First-principles data

Formula; Case; Theory; Remark; Result
a free-standing (100) film of 6 cation layers cut from antipolar orthorhombic (Pbca) ZrO2; indexed on a 10.1 × 5.3 × 5.1 Å cell, with 1 NH3 taken up on each face per 27 Å² cell; one-shot HSE06 on r2SCAN+rVV10 orbitals and geometries; "not checked against measurements; sensitive to the arrangement of H; the k-mesh can miss a band edge"; Eea relative to the bulk conduction-band edge (mean of both sides) 0.94 eV
unsupported (011) nanosheet comprising 8 cationic layers of m-HfO2 (P21/c); after adsorption of 4 H2O per 37 Å² on each of the two surfaces; r2SCAN+rVV10; "not checked against measurements; the lowest empty level may be a vacuum state; some molecules are loosely bound and turn easily; sensitive to the arrangement of H; the k-mesh can miss a band edge"; "depth of the conduction band minimum below the vacuum level, averaged over both faces 0.60 eV; calculated band gap Eg (counting any surface states) 4.65 eV"
unsupported (011) nanosheet comprising 8 cationic layers of m-Hf0.5Zr0.5O2 (P21/c); Hf and Zr ordered in alternating planes, 1 × (O → 2 F) per face per 38 Å² surface cell; one-shot HSE06 on r2SCAN+rVV10 orbitals and geometries; "not checked against measurements; the k-mesh can miss a band edge"; "EEA from the bulk CB edge on the high-vacuum-level side of the film 3.55 eV; EA (bulk band edge, lower-vacuum-level surface) 3.52 eV"